1. indium zinc oxide (amorphous, 1 In per 5 Zn), O atom (bonded to 1 In and 3 Zn; 3.10 Å from the defect) at an O vacancy (charge +2; the missing O was bonded to 2 In and 2 Zn; nearest metals In at 2.2 Å, Zn at 2.2 Å, In at 2.4 Å, Zn at 2.5 Å and Zn at 3.2 Å): DFT (r2SCAN) (remark: not checked against measurements; a learned potential made the glass; the structure isn't a minimum in HSE06; without the cell's charged background, about 0.2 eV higher per unit of positive charge; with the core hole its sign may differ) initial-state oxygen 1s core-electron binding energy minus its mean value in the film without defects -0.03 eV, O 1s binding energy shift without final-state effects, relative to the same atom in the absence of the defect 0.04 eV
2. atomic O adsorbed on Mo(321) precovered with 13.2 O per nm², 1.67 nm² cell: rev-vdW-DF2 (remark: the layer rearranges into a lower form than its reference) minimum bond length from adsorbed-species oxygen to surface molybdenum 1.98 Å